DFT results

When RuCuAl [P3m1] (at 9 GPa) is calculated with r2SCAN meta-GGA, the a-axis length is 2.693 Å, the c is 6.080 Å, the calculated density is 8.335 g/cm3, the ⟨dNN⟩ is 2.518 Å and the average distance from the Ru site to its 12 nearest neighbors is 2.634 Å.
When Ge3Si [R3m, No. 160] (ε_biax = +2.4% in the (11-20) plane) is calculated with SevenNet-0 (machine-learned potential), the volume is 23 Å³ per atom.
We ran DFT-LDA on FeBa2I6 [Fm-3m, No. 225] and found that its calculated lowest direct bandgap is 0.452 eV.
We ran GW (G0W0@PBE) on Ga2InP3 [P3m1, No. 156] (at p = 8 GPa) and found that its calculated lowest direct bandgap is 1.971 eV.